## alpha-Al2O3 in R-3c, complex formed by C replacing Al and the Al vacancy, charge +3, spin 5/2, about C1 symmetry, nucleus: Al with 6 O at 1.91 to 1.93 Å, part of the defect, 3.69 Å from the atom with the most spin
DD-PBE0 on HSE06 geometries results
quadrupole coupling eQVzz/h of ²⁷Al: 3.21 MHz
net spin on the atom (in its Voronoi cell): -0.001 electrons

## α-quartz SiO2, complex formed by Al replacing Si and H at an interstitial site, charge -1, spin 1/2, about C1 symmetry, nucleus: Al with 4 O at 1.72 to 1.73 Å, part of the defect, 2.44 Å from the atom with the most spin
PBEsol on HSE06 geometries results
remark: this charge is never the stable one
quadrupole coupling eQVzz/h of ²⁷Al: 2.32 MHz
net spin on the atom (in its Voronoi cell): 0.001 electrons

## 2H-AlN, C replacing N, charge 0, spin 1/2, about Cs symmetry, nucleus: Al with 3 N at 1.87 to 1.89 Å and 1 C at 2.03 Å, 2.03 Å from the atom with the most spin
HSE06 results
quadrupole coupling eQVzz/h of ²⁷Al: 8.93 MHz
field-gradient asymmetry η: 0.29
net spin on the atom (in its Voronoi cell): 0.080 electrons
net s spin on the atom (in its PAW sphere): 0.007 electrons
net p spin on the atom (in its PAW sphere): 0.038 electrons
net d spin on the atom (in its PAW sphere): 0.015 electrons

## wurtzite GaN in P63mc, Al on Ga's site next to a vacancy of Ga, charge 0, spin 3/2, about Cs symmetry, nucleus: Al with 4 N at 1.87 to 1.91 Å, part of the defect, 4.7 Å from the atom with the most spin
r2SCAN on HSE06 geometries results
quadrupole coupling eQVzz/h of ²⁷Al: 3.04 MHz
net spin on the atom (in its Voronoi cell): -0.001 electrons

## Si2N2O in Cmc21, Al on Si's site next to a vacancy of N, charge -1, spin 1/2, about C1 symmetry, nucleus: Al with 1 O at 1.73 Å and 2 N at 1.85 to 1.86 Å, part of the defect, 2.69 Å from the atom with the most spin
PBEsol on HSE06 geometries results
quadrupole coupling eQVzz/h of ²⁷Al: 7.15 MHz
net spin on the atom (in its Voronoi cell): 0.102 electrons

## hafnon (HfSiO4), Al replacing Si, charge 0, spin 1/2, about Cs symmetry, nucleus: Al with 4 O at 1.70 to 1.82 Å, part of the defect, 1.82 Å from the atom with the most spin
DD-PBE0 on HSE06 geometries results
remark: a lower, rearranged state exists; the sign means little, as η is near 1
quadrupole coupling eQVzz/h of ²⁷Al: 14.1 MHz